[DFT-PBE] Al2GaPAs2(11-20) surface (P3m1), t_film = 4.0 Å: ionization energy = 5.59 eV
[DFT-PBEsol] ordered W0.5Mo0.5Al5 (P312), tin on the aluminum site (Sn(Al)) (site 3 of 5), 1/30 substitution (remark: doubtful: it includes the strain energy of another functional's geometry): substitution energy = 1.01 eV
[DFT (LDA)] NbScSi2(010) surface (Pmc21), t_film = 10.4 Å: work function = 3.58 eV
[DFT-PBE] PtSrSi (P213): density of states within about 0.4 eV of the Fermi level = 0.260 states/eV per atom
[DFT-PBE] ordered Sn0.5Ge0.5Si2N4 (Pm), neutral antisite nitrogen on the silicon sublattice (N(Si)) (site 4 of 4), 28-atom simulation cell: net spin moment of the cell = 1 μB, largest spin moment on one atom = 0.338 μB
[HSE06@PBE] GaAl2P2As(11-20) surface (P3m1), t_film = 3.9 Å: ionization energy = 6.25 eV
[r2SCAN+D3(BJ)] Mg2BiSb3O12 (Cmm2): formation energy = -1.86 eV/atom
[HSE06@PBE] ZnPbPF(100) surface (P4/nmm), t_film = 4.0 Å: calculated band gap = 2.24 eV